formula, system, method, remark, result
"4H-SiC(000-1) with a full H monolayer on the surface C atoms, after 3.1 nm⁻² of the H have been replaced by Br", "reaction H(surface) + HBr(g) → Br(surface) + H2(g), 0.98 nm² cell", HSE06//r²SCAN+rVV10, r2SCAN+rVV10 missed its lab check on metals; on the hexagonally stacked one of this polytype's two terraces, "avg. reaction energy, zero to current coverage 0.81 eV; mean reaction energy between 1.0 nm⁻² and this coverage 0.84 eV"
"fluorinated rutile GeO2(110), with 5.6 terminal F and 5.6 bridging F per nm², after replacing 0.9 O per nm² by 2 F each", "reaction O(surface) + 2 HF(g) → 2 F(surface) + H2O(g), 1.07 nm² cell", r²SCAN+rVV10, "not checked against measurements; a rebuilt layer, which a real surface needn't reach; sensitive to the slab's thickness", "avg. reaction energy, zero to current coverage 0.04 eV"
"Cl adsorbed on clean Ru(10-10), coverage 6.5 nm⁻²", "reaction 1/2 Cl2(g) → Cl(surface), 0.92 nm² cell", RPBE//r²SCAN+rVV10, r2SCAN+rVV10 missed its lab check; r2SCAN+rVV10's magnetism here may be an artefact, "avg. reaction energy, zero to current coverage -1.94 eV; mean reaction energy between 4.4 nm⁻² and this coverage -1.37 eV"
initially bare (110)-oriented rutile SnO2 after replacement of 0.8 × 10¹⁴ O atoms/cm² with 2 F per atom removed, "reaction O(surface) + 2 HF(g) → 2 F(surface) + H2O(g), 1.29 nm² cell", r²SCAN+rVV10, not checked against measurements; sensitive to the slab's thickness, "avg. reaction energy, zero to current coverage -2.18 eV"
"F adsorbed on clean Rh(111), coverage 8.0 nm⁻²", "reaction F(g) → F(surface), 0.75 nm² cell", RPBE//r²SCAN+rVV10, r2SCAN+rVV10 missed its lab check; r2SCAN+rVV10's magnetism here may be an artefact, "avg. reaction energy, zero to current coverage -3.08 eV"
"Cl adsorbed on clean Pd(100), coverage 3.3 nm⁻²", "reaction Cl(g) → Cl(surface), 1.21 nm² cell", r²SCAN+rVV10, this method missed its lab check; its electronic state is in doubt; r2SCAN+rVV10's magnetism here may be an artefact, "avg. reaction energy, zero to current coverage -3.71 eV"
"Si(111), with one F on each top Si atom, after adsorbing 5.2 F per nm²", "reaction 1/2 F2(g) → F(surface), 1.15 nm² cell", r²SCAN+rVV10, "this method missed its lab check on metals; a rebuilt layer, which a real surface needn't reach", "avg. reaction energy, zero to current coverage -3.92 eV; mean reaction energy between 3.5 nm⁻² and this coverage -4.12 eV"
"hydroxylated monoclinic HfO2(001), with 7.6 bridging OH per nm², after replacing 1.9 OH per nm² by Br", "reaction OH(surface) + 1/2 Br2(g) → Br(surface) + 1/2 O2(g) + 1/2 H2(g), 1.05 nm² cell", r²SCAN+rVV10, not checked against measurements, "avg. reaction energy, zero to current coverage 1.93 eV"
initially bare hexagonal La2O3(0001) surface with 2 Cl in place of each of 7.5 O per nm², "reaction O(surface) + 2 HCl(g) → 2 Cl(surface) + H2O(g), 1.20 nm² cell", r²SCAN+rVV10, "not checked against measurements; a rebuilt layer, which a real surface needn't reach", "avg. reaction energy, zero to current coverage -2.82 eV; mean reaction energy between 5.8 nm⁻² and this coverage -2.51 eV"
"F adsorbed on clean Nb(110), coverage 4.3 nm⁻²", "reaction F(g) → F(surface), 0.92 nm² cell", r²SCAN+rVV10, this method missed its lab check, "avg. reaction energy, zero to current coverage -6.00 eV"
"reconstruction of the clean β-phase Si3N4 (0001) face, decorated with 18.7 hydrogen adatoms per nm²", "reaction H(g) → H(surface), 1.50 nm² cell", RPBE//r²SCAN+rVV10, "not checked against measurements; a rebuilt layer, which a real surface needn't reach; its edge-sharing tetrahedra may be unusually reactive", "avg. reaction energy, zero to current coverage -2.86 eV"
"initially bare GaAs(110), after adsorbing 3.0 Br per nm²", "reaction 1/2 Br2(g) → Br(surface), 1.35 nm² cell", HSE06//r²SCAN+rVV10, "r2SCAN+rVV10 missed its lab check on metals; a rebuilt layer, which a real surface needn't reach", "avg. reaction energy, zero to current coverage -1.49 eV; mean reaction energy between 1.5 nm⁻² and this coverage -1.76 eV"
"F adsorbed on clean Ag(100), coverage 18.1 nm⁻²", "reaction F(g) → F(surface), 1.33 nm² cell", RPBE//r²SCAN+rVV10, "r2SCAN+rVV10 missed its lab check; a rebuilt layer, which a real surface needn't reach", "avg. reaction energy, zero to current coverage -3.01 eV"
(2×1)-reconstructed Ge(100) with one H on every dimer atom after H→F exchange of 0.8 per nm², "reaction H(surface) + 1/2 F2(g) → F(surface) + 1/2 H2(g), 1.28 nm² cell", r²SCAN+rVV10, this method missed its lab check on metals, "avg. reaction energy, zero to current coverage -3.21 eV"
"partially Br-exchanged GaN(10-10) (2.0 NH2 per nm² replaced by Br), originally with one NH2 on each top Ga and one H on each top N", "reaction NH2(surface) + 1/2 Br2(g) → Br(surface) + 1/2 N2(g) + H2(g), 0.99 nm² cell", r²SCAN+rVV10, not checked against measurements, "avg. reaction energy, zero to current coverage -0.73 eV"
Si0.5Ge0.5(100) p(2×2) buckled-dimer surface with 6.5 O atoms nm⁻² adsorbed on the initially clean surface, "reaction O(g) → O(surface), 1.23 nm² cell", rev-vdW-DF2//r²SCAN+rVV10, "r2SCAN+rVV10 missed its lab check on metals; a rebuilt layer, which a real surface needn't reach; one random arrangement of the alloy", "avg. reaction energy, zero to current coverage -7.09 eV"
"initially bare tetragonal SrTiO3(001), TiO2-ended, after replacing 2.5 O per nm² by 2 F each", "reaction O(surface) + F2(g) → 2 F(surface) + 1/2 O2(g), 1.21 nm² cell", r²SCAN+rVV10, not checked against measurements, "avg. reaction energy, zero to current coverage -5.69 eV"
"F adsorbed on clean Au(111), coverage 10.3 nm⁻²", "reaction F(g) → F(surface), 0.87 nm² cell", rev-vdW-DF2//r²SCAN+rVV10, "r2SCAN+rVV10 missed its lab check; a rebuilt layer, which a real surface needn't reach", "avg. reaction energy, zero to current coverage -2.78 eV"
reorganized form of the bare monoclinic ZrO2 (001) facet after HF adsorption to a coverage of 8.4 nm⁻², "reaction HF(g) → HF(surface, split or whole), 1.07 nm² cell", RPBE//r²SCAN+rVV10, "not checked against measurements; a rebuilt layer, which a real surface needn't reach", "avg. reaction energy, zero to current coverage -1.11 eV; mean reaction energy between 5.6 nm⁻² and this coverage -0.59 eV"
"partially Br-exchanged AlN(10-10) (1.1 NH2 per nm² replaced by Br), originally with one NH2 on each top Al and one H on each top N", "reaction NH2(surface) + 1/2 Br2(g) → Br(surface) + 1/2 N2(g) + H2(g), 0.93 nm² cell", r²SCAN+rVV10, not checked against measurements, "avg. reaction energy, zero to current coverage -0.50 eV"
"hydroxylated α-Al2O3(1-102), with 4.1 terminal OH and 4.1 bridging OH per nm², after adsorbing 0.8 HCl per nm²", "reaction HCl(g) → HCl(surface, split or whole), 1.22 nm² cell", HSE06//r²SCAN+rVV10, not checked against measurements; the starting surface has a lower form, "avg. reaction energy, zero to current coverage -2.01 eV"
"initially bare bixbyite Y2O3(111), after replacing 0.5 O per nm² by S", "reaction O(surface) + H2S(g) → S(surface) + H2O(g), 1.94 nm² cell", RPA@PBEsol//r²SCAN+rVV10, not checked against measurements, "avg. reaction energy, zero to current coverage -0.29 eV"
"initially bare Ir(100), after adsorbing 10.2 N per nm²", "reaction NH3(g) → N(surface) + 3/2 H2(g), 1.18 nm² cell", r²SCAN+rVV10, "this method missed its lab check; a rebuilt layer, which a real surface needn't reach", "avg. reaction energy, zero to current coverage 1.02 eV"
"diamond(100)-(2×1), with one H on each dimer atom, after replacing 7.9 H per nm² by Cl", "reaction H(surface) + HCl(g) → Cl(surface) + H2(g), 1.01 nm² cell", r²SCAN+rVV10, this method missed its lab check on metals, "avg. reaction energy, zero to current coverage 0.73 eV; mean reaction energy between 4.0 nm⁻² and this coverage 0.84 eV"